First-principles data

Compound, Case, Functional, Remark, Result
substitutional In on an Al site near the amorphous Al₂O₃/amorphous InGa₃Zn₂O₈ interface, "z = 2.3 Å into a-Al₂O₃ (z = 0 at interface 2), bonding neighbors: 4 O", TASK, one site in one model; one charge is only metastable; the glass itself may hold the carrier; the same calculation in HSE06 missed its lab check, "E(+1/0) − E_V, with E_V of amorphous InGa₃Zn₂O₈ 0.14 eV"
"C substituting for O, with H added, near the a-HfO₂/a-InGa₃Zn₂O₈ interface", distance from interface 1 into the amorphous HfO₂: 0.1 Å, HISS, one site in one model; one charge is only metastable; includes a wider rearrangement of the stack; its depth differs with its charge; the same calculation in HSE06 missed its lab check, "E(+5/+4) − E_V, with E_V of amorphous InGa₃Zn₂O₈ 5.00 eV; E(+1/0) − E_V, with E_V of amorphous InGa₃Zn₂O₈ 4.92 eV"